Computed values

Within DFT-HSE06, Cd2HgSTe2 (I-4m2) is found to have a computed bandgap of 0.78 eV.
Within optPBE-vdW, a (101) film of MgTi2Ir2 (about 11 Å thick (on the ordered crystal's own axes), with Rh for the outermost Ir) is found to have a work function φ of 3.91 eV.
Within DFT (LDA), a Va_O⁰ center in ScCu6O8 (Fm-3m) (30 atoms/cell) is found to have a D(E) averaged from about 0.4 eV below to about 0.4 eV above EF of 0.447 states/eV per atom.
Pt2TeSCl4 (P1) was studied in SCAN+rVV10, where its orientationally averaged effective hole mass (harmonic average) equals 1.043 m₀.